PBE+D3(BJ) predicts that a sheet of SnSeTe (two layers, parallel, Te over Se) (remark: doubtful) has an E_vac − EF of 5.29 eV.
DFT (PBE) gives a free-standing 2D crystal of NbS2 (niobium disulfide) (two layers, turned 180°, S over Nb) an E_vac − EF of 5.44 eV.
optB88-vdW predicts that a sheet of TaS2 (two layers, turned 180°, S over S) has an E_vac − EF of 6.10 eV.
DFT-LDA gives a free-standing 2D crystal of TlGaSeTe (remark: doubtful) an E_vac − EF of 4.70 eV.
PBE+D3(BJ) predicts that a free-standing 2D crystal of Pt2STe (two layers, turned 180°, S over Te) (remark: doubtful) has an E_vac − EF of 4.55 eV.
DFT-LDA predicts that a sheet of YInCl2 (two layers, parallel, Cl over Cl) (remark: doubtful) has an E_vac − EF of 4.82 eV.
rev-vdW-DF2 gives a sheet of GaSb (two layers, parallel, Sb over Ga) an E_vac − EF of 4.53 eV.
DFT-LDA gives a free-standing 2D crystal of ScGaS3 (two layers, turned 180°, S over a deeper S) (remark: doubtful: the k-mesh, or the interpolation on it, may be too coarse) an E_vac − EF of 3.93 eV.
DFT (PBE) gives a free-standing 2D crystal of NbSe2 (niobium diselenide) an E_vac − EF of 5.48 eV.
rev-vdW-DF2 gives a free-standing 2D crystal of CoTe2 (cobalt ditelluride) (two layers, turned 180°, Te over Te) an E_vac − EF of 5.04 eV.
DFT-LDA gives a free-standing 2D crystal of CdSiSeTe2 (two layers, turned 180°, Te over Te) (remark: doubtful) an E_vac − EF of 4.84 eV.
DFT-LDA predicts that a free-standing 2D crystal of GeSb2Se4 (two layers, parallel, Se over a deeper Se) (remark: doubtful) has an E_vac − EF of 5.85 eV.